Calculated properties

Task: estimate the r²SCAN+rVV10 result for Tl₄TeSe₄ [C2/m, no. 12].
Answer: ε″ (interband, 0.5 eV) 0.34, ε″ (interband, 0.75 eV) 1.3, ε″ (interband, 1 eV) 2.8, ε″ (interband, 1.25 eV) 6.9, ε″ (interband, 1.5 eV) 15 and ε″ (interband, 2 eV) 25

Q: What does r2SCAN meta-GGA give for ordered Mg₁.₅Zn₀.₅Cu [P4/mmm, no. 123]?
A: The ε″ (interband, 0.5 eV) is 33, the ε″ (interband, 0.75 eV) is 32, the ε″ (interband, 1 eV) is 22, the ε″ (interband, 1.25 eV) is 34, the ε″ (interband, 1.5 eV) is 48 and the ε″ (interband, 2 eV) is 13.